DFT results

Task: estimate the r2SCAN meta-GGA result for the InPoRb(001) surface in Cmcm (13.8 Å film).
Answer: computed energy band gap 0.51 eV

Q: What does r2SCAN+D3(BJ)-ATM give for the CuLuO₃(100) surface in Pnma (6.1 Å film)?
A: The computed energy band gap is 0.51 eV.

Q: What does HSE06 hybrid DFT give for the GaMg₄Sn(101) surface in P4/mmm (3.8 Å film)?
A: The computed energy band gap is 0.00 eV.

Q: What does DFT (PBEsol) give for the NbSnTiV(110) surface in F-43m (4.5 Å film)?
A: The computed energy band gap is 0.00 eV.

Q: What does r2SCAN+rVV10 give for CsF₅Pb₂ in I4/mmm?
A: The computed energy band gap is 4.07 eV.

Task: estimate the vdW-DF-cx result for PtVMoSe6 in Cm.
Answer: computed energy band gap 0.00 eV

Q: What does HSE06 hybrid DFT give for the AuLaPdSn₂(100) surface in P4/nmm (6.9 Å film)?
A: The computed energy band gap is 0.00 eV.

Q: What does HSE06 hybrid DFT give for a (10-10) thin film of Al₃IrNb₂ (about 9 Å thick (on the ordered crystal's own axes))?
A: The computed energy band gap is 0.00 eV.

Task: estimate the rev-vdW-DF2 result for the (10-10) surface of V2GaC in P63/mmc (10.0 Å film).
Answer: computed energy band gap 0.00 eV

Q: What does HISS+SOC give for the BaCaSi(100) surface in Pnma (16.9 Å film)?
A: The computed energy band gap is 0.21 eV.

Task: estimate the EV93 result for the (10-10) surface of In3Se in R-3m (6.8 Å film).
Answer: computed energy band gap 0.00 eV

Q: What does DFT (PBEsol) give for the mercury(II) sulfide(100) surface in Pmmn (8.4 Å film)?
A: The computed energy band gap is 0.92 eV.
When bulk HgS (trigonal) is measured, the band gap is 2.0 eV (approximate value).